* CaMg2S3 in Immm: PBEsol volume 19 Å3/atom
* MgSb2Sr2 in Cmc21: HSE06 d_max from Sb to its first coordination shell 3.465 Å
* AgLiNaSb in P63mc, under biaxial strain of +0.5% in the (0001) plane: r2SCAN volume 22 Å3/atom
* Al4Ru2Sc3Ti3 in I4/mmm: PBEsol density of electronic states g(E) within roughly 0.4 eV on either side of the Fermi level 0.788 states/eV per atom
* FeB (iron monoboride) in P-6m2, +2.25% (11-20) biaxial strain, out-of-plane dimension fixed: PBEsol density of electronic states g(E) within roughly 0.2 eV on either side of the Fermi level 0.488 states/eV per atom, average vF 3.329 10⁵ m/s, ΔE vs. the undeformed cell 18.69 meV atom⁻¹, average in-plane normal stress (+ tensile, − compressive) 15.92 GPa
* Mg3MnSe2Te2 in R3m: HSE06 (remark: not the ground state) volume 30 Å3/atom
* MoS2SnTe2 in C2: r2SCAN hole conductivity effective mass (directional harmonic mean) 0.358 mₑ
* rhombohedral perovskite AlBiO3, +2.4% (11-20) biaxial strain, out-of-plane dimension fixed: r2SCAN (remark: without LO-TO splitting) top zone-centre optical mode 719 cm-1